Simulation summary

PBE+D3 predicts that a (0 1 0) slab of SiCO4 (Cc) (7.8 Å thick) has an electron affinity of 2.95 eV.
HSE06 gives the (11-20) surface of Ag2LiCl2Br (P3m1) (3.8 Å film) an electron affinity of 3.27 eV.
LDA gives a (11-20) slab of wurtzite BP (P6_3mc) (6.3 Å thick) an electron affinity of 4.58 eV.
PBEsol predicts that a (11-20) slab of BAlAsBi (R3m) (7.9 Å thick) has an electron affinity of 4.26 eV.
r2SCAN predicts that the (111) surface of Cs2SeBr6 (Fm-3m) (18.5 Å film) has an electron affinity of 4.25 eV.
LDA gives a 2D sheet of Sn2HfSSe5 (Cm) (2 monolayers) an electron affinity of 5.77 eV.
LDA gives a 2D sheet of InBi2SbS2Te4 (Pm) (1-layer slab) (remark: doubtful) an electron affinity of 4.63 eV.
r2SCAN gives a (0001) slab of β-Sn3N4 (3.5 Å thick) an electron affinity of 4.73 eV.
PBE0@PBE gives a 2D sheet of ordered Sb2Se0.5Te2.5 (Cm) (1-layer slab) (remark: doubtful) an electron affinity of 3.92 eV.
PBEsol gives a (11-20) slab of ZnK4CSe (R3m) (5.5 Å thick) an electron affinity of 0.86 eV.
PBE predicts that a (10-11) slab of ordered Hf0.2Zr0.8Se2 (R-3m) (8.5 Å thick) has an electron affinity of 5.39 eV.
r2SCAN predicts that a (0 1 0) slab of ordered Hf0.5Ti0.5O2 (P2_12_12) (5.1 Å thick) has an electron affinity of 3.65 eV.
PBEsol predicts that the (11-20) surface of Sc3InN4 (R-3m) (8.0 Å film) has an electron affinity of 3.29 eV.
WC gives a 2D sheet of Ge4H (Br-terminated in place of the outermost H) an electron affinity of 4.89 eV.
Experiment gives GaSe (phase not stated) an electron affinity of 3.35 eV. r2SCAN gives a 2D sheet of β-GaSe (P6_3/mmc) (1-layer slab) an electron affinity of 3.60 eV.
vdW-DF2 gives a sheet of Mo3Se2S4 an electron affinity of 4.37 eV.
PBEsol+D3 gives the (010) surface of Al5PAs4 (Cm) (8.0 Å film) an electron affinity of 4.24 eV.
HSE06@PBE gives the (10-10) surface of LiCaP (P-62m) (6.0 Å film) an electron affinity of 2.14 eV.
When TiO2 (rutile, P42/mnm) is measured, the electron affinity is 4 eV (single crystal, vacuum-reduced n-type, derived using Au work function 4.9 eV, Au Schottky barrier height). PBE gives a (1 0 0) slab of bronze-phase TiO2 (11.7 Å thick) an electron affinity of 4.72 eV.
PBE gives a (0001) slab of hexagonal diamond Sn (hydrogen-terminated film, 15.1 Å thick) an electron affinity of 4.40 eV.
In the lab, InCuS2 (chalcopyrite, I-42d) shows an electron affinity of 4.04 eV. PBEsol predicts that a (1 1 0) slab of chalcopyrite InCuS2 (I-42d) (7.8 Å thick) has an electron affinity of 4.40 eV.
When SiO2 (amorphous) is measured, the electron affinity is 0.9 eV (298 K). PBE predicts that a (1 1 0) slab of rutile-type SiO2 (5.9 Å thick) has an electron affinity of 4.10 eV.
Measurements on CaO (Fm-3m) find an electron affinity of 0.8 eV (approximate). r2SCAN predicts that a (1 1 0) slab of lime (CaO) (13.7 Å thick) has an electron affinity of 1.10 eV.
HSE06 predicts that a 2D sheet of CrPSe4 (C2/m) (2 monolayers) has an electron affinity of 4.93 eV.